## ThSi2-type YSi2 (I41/amd)
v2-sregTM results
near-Fermi-level density of states (DOS, window half-width ≈ 0.2 eV): 0.396 states/eV per atom